Computed values

regular Si-N bond near the interface of nitrided SiO₂ on the polar faces of 4H-SiC, 1.6 Å into the amorphous SiO2 from interface 1, the Si face, (0001), of 4H-SiC against nitrided SiO2, total charge 0, reaction: Si-N + H2O → Si-OH + H-N by r2SCAN+rVV10 (remark: one path at one site in one model; may include a change elsewhere in the stack; not checked against measurements) -> IS energy referenced to the separated reactants, neutral site and gas-phase H₂O -0.53 eV, transition-state energy, ETS, with the bare neutral site and H₂O in the gas phase as the energy zero 0.80 eV, formation energy of the final state from the neutral site and gas-phase H₂O -0.15 eV